Calculated properties

Q: What does HSE06 give for Cr on Al's site in wurtzite AlN in P63mc (net spin 3 μB at charge 0 and 4 μB at charge -1)?
A: The E(0/1-) - E_VBM is 3.59 eV and the E_CBM - E(0/1-) is 2.00 eV.

Task: estimate the HSE06 on r2SCAN geometries result for substitutionally Ta-doped Zn₂SnO₄ (P₄₁₂₂) (25% of Sn sites, 3.1×10²¹ cm⁻³) (non-SOC calculation, ordered array of neutral impurities, host at its undoped r2SCAN lattice constants) (remark: this method missed its lab check; the Fermi level is uncertain).
Answer: Fermi level position with respect to the valence band edge (EF − Ev) 5.075 eV and upward shift of the absorption onset energy 1.849 eV

Q: What does PBEsol give for the band of the rock of GeH2 bonded to two Ge (mixed with the wag of H bonded to Ge and Si; one mode per cell) at the reacting site after the step Ge2H6(g) → Ge2H5* + H* (at the two atoms of one dimer (bare Ge and bare Ge)) on pristine Si(001)(2×1) (computational cell 2.4 nm² in area) (remark: the product may have lower forms)?
A: The harmonic wavenumber is 320 1/cm.

Q: What does r2SCAN on HSE06 geometries give for a titanium–hydrogen defect pair (Ti_Hf–Hᵢ) in ordered Hf₀.₅Zr₀.₅O₂ in Pc (polar orthorhombic phase, Hf and Zr in alternate (001) planes, charge -3, spin 1, about C1 symmetry, nucleus: Ti with 7 O at 2.18 to 2.42 Å, part of the defect and with the most spin) (remark: not checked against measurements)?
A: The e²qQ/h of ⁴⁷Ti is -23.8 MHz.

Q: What does HSE06 give for O vacancy in a-SnO₂ (site-averaged, N = 3, O-site neighbors: 2 Sn) (remark: a learned potential made the glass; probably too shallow; leaves out levels buried in the valence band; some of its traps are shallow in r2SCAN, and may ionise in a larger cell)?
A: The filled KS defect level referenced to the conduction-band minimum, charge 0 is -1.36 eV.

Task: estimate the ωB97X-D3(BJ) result for the gas-phase abstraction Ga(CH3)3 + CF3 → Ga(CH2)(CH3)2 + CHF3.
Answer: ΔS‡(298 K, 1 bar) relative to separated reactants on the doublet surface -139.2 J/(mol K) and zero-point energy correction to the activation enthalpy from separated reactants (doublet pathway) -10.2 kJ mol⁻¹

Task: estimate the r2SCAN+rVV10 + transition-state theory with a kT/h prefactor result for a Si dangling bond (backed by two Si and one Ge, a centre of the Pb family) near the interface of SiO2 on Si0.5Ge0.5(001) strained to Si (0.9 Å into the Si0.5Ge0.5 from interface 1, total charge 0, reaction: Si-H + H′2 → Si-H′ + HH′) (remark: one path at one site in one model; the products have a lower arrangement; the same calculation in HSE06 missed its lab check).
Answer: log10 kr (s⁻¹, ZPE-corrected, T = 125 °C) -16.7 and log10 kr (s⁻¹, ZPE-corrected, T = 400 °C) -4.4

Q: What does ωB97M-V/SMD//B3LYP-D4 give for the aqueous cleavage of the Si-O bond of Si(OH)3-OC2H5 (a cluster model of deposited SiO2) by water (pure water, 3 explicit water molecules added, via the associative pathway) (remark: this method missed its lab check; in ωB97M-V/SMD it lies below a neighboring minimum, so is no barrier from that side)?
A: The ΔG(separated reactants → TS2) at 25 °C with 2 H transfers in TS2 is 90.1 kJ mol⁻¹, the TS3 Gibbs energy vs. free reactants (2 H transfers, 25 °C) is 90.6 kJ mol⁻¹ and the ΔG(TS4) vs. separated reactants (Si–O cleavage, 25 °C) is 52.9 kJ mol⁻¹.

Task: estimate the r2SCAN result for interstitial H near the interface of ZrO2/SiO2 on Si(001) (2.4 Å into the amorphous ZrO2 from interface 2, the first interface of SiO2 with ZrO2, bonded to 1 O at charge +1, bonded to 2 Zr at charge -1) (remark: one site in one model; one charge is only metastable; the H stays a proton, with its electrons on the stack's own atoms; the same calculation in HSE06 missed its lab check).
Answer: 0/-1 CTL with respect to the VBM of Si -0.23 eV

Q: What does optB86b-vdW give for a ZrSe₂ monolayer on a polar CuBiP₂Se₆ monolayer (√3×√3 on 1×1, 30° twist, polar layer lattice-matched by strain, its polarization P directed toward ZrSe₂, contact at its Cu-side surface) (remark: not checked against measurements)?
A: The voltage of the top-side vacuum with respect to the bottom-side vacuum is 0.156 V.

Task: estimate the HSE06 on r2SCAN geometries result for a Zn atom (bonded to 4 O; 3.67 Å from the defect) at an O vacancy holding one H (charge -1; as H on metal; the missing O was bonded to 3 Ga; nearest metals Ga at 1.5 Å, Ga at 1.9 Å, Ga at 2.0 Å, Zn at 2.5 Å and Zn at 3.4 Å) in amorphous Ga-Zn oxide (Ga:Zn = 1:2) (remark: such values missed their lab check; a learned potential made the glass; it may ionize in a larger cell; metals trap two of the electrons, and in HSE06 such forms are almost never as stable as charge +1).
Answer: C_Q (e²qQ/h) of ⁶⁷Zn 19.1 MHz

Q: What does PBEsol ΔSCF on r2SCAN+rVV10 geometries give for an N atom (bonded to 2 C and Ta, and to Hf of the surface; N-C 1.48 to 1.49 Å, N-Ta 2.26 Å, N-surface Hf 2.28 Å) of intact adsorbed Ta(NMe2)5 on fluorinated monoclinic HfO₂(1̄11) surface (18.3 F/nm²) (adsorption density 0.76 nm⁻²) (remark: its lab check passed, but had no case like this; the surface is metastable, as it has a lower form; a bond of the surface opens)?
A: The N 1s binding energy (referenced to the vacuum level of the adsorbate-free surface, calibrated to one measured line) is 405.56 eV.

Task: estimate the ωB97M-V/SMD//B3LYP-D4 result for anionic OH⁻ cleavage of the Sn-O bond of the Sn(CH₃)₂(OH)-OSn(OH)₂CH₃ cluster (tin-oxo resist model) in water (microsolvated by 3 additional H2O, c(etchant) = 1 mol/L, bond hydrolysis) (remark: this method missed its lab check; the change with temperature is unreliable; rough, as its top isn't a saddle; the metal has fewer neighbors than in many solids, so may react far more easily than its film; the metal may hold too few waters; ωB97M-V's barriers on metals are below measured ones; forms with a further bridge, which can be much lower, were left out).
Answer: largest free energy barrier at 80 °C measured from the reactants or any preceding minimum 15.6 kJ mol⁻¹ and log10 of the Eyring rate constant per bond (s⁻¹) at 80 °C and 1 M etchant 10.6

Task: estimate the r2SCAN+rVV10 result for a gain peak (mostly the O-H stretch of hydrogen-bonded OH bonded to two Zn) in the infrared difference spectrum (after less before, reacting groups only, field normal to the surface, 20 cm-1 line width) of the step O-H* + O-WF5* → (O)2WF4* + HF (earlier: WF6 binds at O-H and loses F as HF) on amorphous InGaZnO₄ with a surface OH density of 6.9 nm⁻² (computational cell 1.2 nm² in area) (remark: not checked against measurements; one small patch, and a learned potential made the glass; the product may have lower forms).
Answer: IR intensity increase ΔI per cell, as one line of the same peak height 100 km/mol

Task: estimate the RPBE//rev-vdW-DF2 result for the reaction Ir(EtCp)(chd)* → Ir(cyclo[C(CH2CH2)CHCHCHCH])(chd)* + H* on Ir(100) (chd: 1,3-cyclohexadiene) (remark: an adsorbed state has a lower form, perhaps behind a barrier).
Answer: activation energy (Ea) relative to the adsorbed reactant state 1.13 eV

Q: What does DD-r2SCAN give for Pd migration by the interstitial mechanism in Cu2O in Pn-3m (path: the lowest for long-range travel, charge 0) (remark: not checked against measurements)?
A: The migration energy is 0.29 eV.

Q: What does ωB97M-V/C-PCM//B3LYP-D4 give for the aqueous cleavage of the Sn-O bond of Sn(OH)3-OZn(OH)(H2O)2 (a cluster model of an oxide of In, Ga, Zn or Sn, such as IGZO or ITO) by water (hydrolytic cleavage in neat water with 3 additional explicit waters) (remark: this method missed its lab check; includes the metal's uptake of water; the metal may hold too few waters; forms with a further bridge, which can be much lower, were left out)?
A: The ΔG of the product complex vs. separated reactants (25 °C) is -83.8 kJ mol⁻¹.

Task: estimate the ωB97M-V//ωB97X-D3(BJ) result for the gas-phase dissociative electron attachment e⁻ + Hf(CF3)(NMe2)3 → Hf(NMe2)3⁻ + CF3 (remark: not checked against measurements).
Answer: 0 K thermochemical limit for the reaction 3.79 eV

Q: What does r2SCAN+rVV10 on rescaled rev-vdW-DF2 geometries give for the Ta_Co defect at a site 1.9 Å under the (0001) surface of ferromagnetically ordered Co (remark: the same calculation in rev-vdW-DF2 missed its lab check on pure metals)?
A: The Ta-on-Co substitutional formation energy E_form with chemical potentials from the elemental solids (Co ferromagnetic) is 0.47 eV and the solute segregation energy (zero at the corresponding site 4.0 Å deep, negative where this site is more stable) is -0.05 eV.

Task: estimate the r2SCAN result for the (111) surface plane of RuTi in Pm3̄m (topmost Ti atom on the Ti-terminated side of a relaxed 15.9 Å thick (1×1) slab, other side Ru-terminated, cleaved between planes 0.89 Å apart) (remark: r2SCAN probably overstates the clean faces' magnetism).
Answer: z − z_bulk (z along the outward surface normal) -0.15 Å, in-plane displacement from the bulk position 0.00 Å, QTAIM atomic charge 1.15 e, nearest Ti–Ru separation 2.495 Å and on-site magnetic moment m 0.00 μB

Q: What does r2SCAN-D4/SMD//B3LYP-D4 give for Ti–O bond cleavage in Ti(OH)₃-OTi(OH)₃ (a cluster model of TiO₂) by HBr in aqueous solution (explicit solvation by 3 extra waters, 1 molar etchant in preassociated form, bond from metal to entering group formed first) (remark: this method missed its lab check; rough, as its top isn't a saddle; the metal has fewer neighbors than in many solids, so may react far more easily than its film; the metal may hold too few waters; ωB97M-V's barriers on metals are below measured ones; forms with a further bridge, which can be much lower, were left out)?
A: The per-bond log10 TST rate (rate in s⁻¹) for 1 M preassociated etchant at T = 25 °C is 3.2.

Task: estimate the PBEsol on r2SCAN geometries result for an additional antimony atom in the amorphous Pd₈₀Si₂₀ matrix (initially placed in the largest voids and relaxed, averaged over sites) (remark: the same calculation in r2SCAN missed its lab check; a learned potential made the glass; single hops understate the barrier to diffusion).
Answer: lowest single-hop migration barrier 1.05 eV

Task: estimate the r2SCAN+rVV10 result for the ligand transfer F* + AlCl(CH3)2 → CH3* + AlFCl(CH3), which hands CH3 to a top Al atom (originally bonded to 3 O and 3 F; already with 2 CH3 in place of as many F) on fluorinated α-Al₂O₃(0001) with 15.3 F/nm² (periodic surface cell, 1.37 nm² in area) (remark: this method missed its lab check on barriers; a higher saddle may lie on the way; a lower path may exist; a surface atom is also pulled from its site; other bonds change too).
Answer: activation energy from the adsorbed state 1.13 eV, transition state energy with respect to the separated reactants 0.67 eV, ETS − E_intermediate for the reverse step 0.25 eV and max_(i<j) (Ej − Ei) along the reaction path, including desorption 2.24 eV

Task: estimate the HSE06 result for the Ga_Si defect near the interface of Si₃N₄ with the polar faces of Al₀.₂₅Ga₀.₇₅N (0.8 Å into the amorphous Si3N4 from interface 2, the N face, (000-1), of Al0.25Ga0.75N against Si3N4, at a site bonded to 4 N) (remark: one site in one model).
Answer: net spin magnetic moment in charge state -1 0.00 μB, d(Ga–N), shortest bond of the Ga atom, q = -1 1.842 Å and partial charge of the gallium atom from intrinsic atomic orbitals, charge state -1 0.81 e